Calculated properties

r2SCAN+rVV10 gives a gain peak (mostly the Si-H stretch of SiH bonded to three Si) in the infrared difference spectrum (after less before, reacting groups only, field normal to the surface, 20 cm-1 line width) of the step SnCl4(g) → SnCl3* + Cl* (at two bonded surface atoms (bare Si and bare Si)) on otherwise H-passivated (110) surface of Si (A$_{cell}$ = 1.3 nm²) (remark: not checked against measurements; the product may have lower forms) an infrared intensity gained (per cell, as that of one line of the same height) of 10 km/mol.
r2SCAN+rVV10 predicts that a gain peak (mostly the symmetric C-H stretch of CH3 bonded to N) in the infrared difference spectrum (after less before, reacting groups only, field normal to the surface, 20 cm-1 line width) of the step B-O-H* + Hf(NMe2)4 → B-O-Hf(NMe2)3* + HNMe2 (earlier: BCl3 binds at O-H and loses Cl as HCl, then H2O replaces the grafted group's Cl with OH, releasing HCl (twice)) on α-cristobalite SiO2(101) with 4.9 single silanols per nm² (1.6 nm² cell) (remark: not checked against measurements; the product may have lower forms) has an infrared intensity gained (per cell, as that of one line of the same height) of 140 km/mol.
r2SCAN+rVV10 predicts that a gain peak (mostly the umbrella of CH3 bonded to N) in the infrared difference spectrum (after less before, reacting groups only, field normal to the surface, 20 cm-1 line width) of the step SiMe3(NMe2) → SiMe3* + NMe2* on bare InAs(110) surface with no adsorbates (A$_{cell}$ = 1.6 nm²) (remark: not checked against measurements; the product may have lower forms) has an infrared intensity gained (per cell, as that of one line of the same height) of 7.5 km/mol.
r2SCAN+rVV10 gives a gain peak (mostly the symmetric C-H stretch of CH3 bonded to N) in the infrared difference spectrum (after less before, reacting groups only, field normal to the surface, 20 cm-1 line width) of the step NMe2* → MeN=CH2* + H* (earlier: NMe2 is adsorbed alone) on bare Mo(110) surface (A$_{cell}$ = 1.1 nm²) (remark: not checked against measurements; the product may have lower forms) an infrared intensity gained (per cell, as that of one line of the same height) of 1.8 km/mol.